Simulation summary

## ScGaAl2O6 in R3
CHGNet 0.3.0 (machine-learned potential) results
remark: without LO-TO splitting
highest phonon wavenumber at q = 0 (without LO–TO splitting): 657 1/cm